Formula & Case & Method & Remark & Lowest single-hop diffusion barrier for N$_{2}$ (q = 0) [eV] \\
\hline
low-density amorphous InGaZnO$_{4}$ (5.53 g/cm³) containing one interstitial N$_{2}$ molecule & mean over sites beside voids & r²SCAN & a learned potential made the glass; not checked against measurements; a lower hop is often missed; one hop doesn't show how mobile it is & 1.70 \\